First-principles data

With HSE06 ΔSCF on r²SCAN geometries, we obtain for an O atom (neighbours Ga at 1.88 Å (which has 4 O), In at 2.03 Å (5 O), In at 2.11 Å (3 O); 3.15 Å from the defect) at an O vacancy (charge 0; the missing O was bonded to 1 In and 2 Ga; nearest metals In at 1.6 Å, Ga at 1.6 Å, Ga at 2.5 Å, Ga at 3.3 Å and Ga at 3.6 Å) in low-density amorphous InGaZnO₄ (4.75 g/cm³) (remark: not checked against measurements; a learned potential made the glass; includes a lasting rearrangement of the glass) an O 1s BE shift vs. mean O BE of the defect-free film of -0.36 eV.
With r²SCAN ΔSCF, we obtain for a complex of a Zr atom occupying a Si lattice site and interstitial O (Zr_Si–Oᵢ) in α-quartz silicon(IV) oxide (charge 0, atom: O with 1 O at 1.52 Å and 1 Zr at 2.04 Å, part of the defect) (remark: such values missed their lab check; less sure, as charge may have moved towards the hole) a ΔBE(O 1s) vs. defect-free bulk of 0.26 eV and a final-state term of the O 1s CLS (referenced to the defect-free bulk) of -1.00 eV.